Compound & System & Method & Remark & Result \\
\hline
amorphous HfO$_2$ with 6.7 OH/nm² & reaction O-H* + CoCp2 → O-Co(C5H5)* + CpH (CoCp2 = bis(cyclopentadienyl)cobalt), A = 1.19 nm² per cell & r2SCAN+rVV10 & this method missed its lab check on barriers; a spin crossing wasn't calculated; one patch of a glass that a learned potential made & surface reaction barrier starting from the adsorbed state 1.38 eV; ΔE‡ relative to the separated reactants 0.33 eV \\
pristine W(110) & reaction Hf(NMe2)4 → C8H23HfN4* + H* (by C-H scission; Hf(NMe2)4 = tetrakis(dimethylamido)hafnium) at a full inhibitor layer of 1-octanethiol (bound by OctSH → C8H17S* + ½ H2; 6.1 per nm²), less one molecule per cell,, A = 1.48 nm² per cell & optB88-vdW//r2SCAN+rVV10 & not checked against measurements; from a constrained structure, not a true saddle; the inhibitors move aside, over an unknown barrier & ΔE‡ relative to the separated reactants 4.61 eV; surface reaction barrier starting from the adsorbed state 5.41 eV; ΔE‡ shift of the TS level by the inhibitor (inhibited − uninhibited, best site on each) 7.54 eV \\
NH-terminated TiN(111) (a full NH monolayer on the sites of the next N layer) & MoOCl4 adsorbed, A = 0.93 nm² per cell & RPBE//r2SCAN+rVV10 & not checked against measurements; crowded by its periodic images; the adsorbed molecule is an ion & molecular adsorption energy (negative if bound) -1.41 eV \\
a-SiO$_2$ (4.1 OH nm⁻²) bearing O-Ru(cymene)(chd·H)* from O-H* + Ru(cymene)(chd) → O-Ru(cymene)(chd·H)* & reaction Ru(cymene)(chd·H)* + H2 → Ru(chd·H)(H2)* + cymene (with further changes of bonds), 1.45 nm² periodic slab, gas held at 10 Pa & transition-state theory on r2SCAN+rVV10 & not checked against measurements; a lower path may exist; one patch of a glass that a learned potential made; other bonds change too; the precursor's own reaction is doubtful; the saddle covers only part of the step; the slab has a lower form; with estimated vibrations & log10 of the reverse rate constant in s⁻¹ at 250 °C 8.6 \\